{"formula": "orthorhombic TaNbCr4C4N2", "sg": "#44", "xc": "PBEsol", "formation enthalpy [eV atom⁻¹]": -0.4}